Calculated properties

compound, symmetry, case, functional, result
cubic struvite analogue CsMgAsO4·6H2O, -, electron transport, HSE06 + SOC, maximum power factor divided by relaxation time at 300 K 2.9 ×10¹⁰ W/(m K² s); maximum power factor divided by relaxation time at 600 K 8.2 ×10¹⁰ W/(m K² s); maximum power factor divided by relaxation time at 900 K 15 ×10¹⁰ W/(m K² s)
tetragonal Bi2OSe2, P4/nmm, electron transport, HSE06 + SOC, maximum S²σ/τ at 900 K for abs(S) ≥ 100 μV/K 39 ×10¹⁰ W/(m K² s)